Computed values

r2SCAN+rVV10//rev-vdW-DF2 gives the reaction Cu(hfac)2* → Cu(CF3C(O)CC(CF3)O)(hfac)* + H* on Al-terminated θ-CuAl2(001) precovered with 3.8 C2H5 per nm² (1.83 nm² cell, hfac: hexafluoroacetylacetonate) (remark: the same calculation in rev-vdW-DF2 missed its lab check on clean surfaces' barriers; the surface itself rearranges; the barrier may be too high, as the path starts above the reactants' lowest state; the layer rearranges into a higher form than its reference, and a lower one may exist) an Ea from the adsorbed reactant of 2.09 eV.
transition-state theory on ωB97M-V//r2SCAN+rVV10 predicts that the reaction OH* + OctSH → C8H17S* + H2O (OctSH = 1-octanethiol) on SiOCH, modeled as methylated amorphous SiO2 with 2.8 Si-CH3 and 1.4 OH per nm² (2.90 nm² cell, gas at 10 Pa) (remark: r2SCAN+rVV10 missed its lab check on sticking probabilities; one patch of a glass that a learned potential made; the slab may have a lower form) has a base-10 logarithm of the per-site net rate in s⁻¹ at 150 °C, assuming no competing reactions of -12.8, a base-10 logarithm of the per-site net rate in s⁻¹ at 250 °C, assuming no competing reactions of -11.0, a base-10 logarithm of the per-site net rate in s⁻¹ at 350 °C, assuming no competing reactions of -9.8 and a base-10 logarithm of the per-site net rate in s⁻¹ at 450 °C, assuming no competing reactions of -8.9.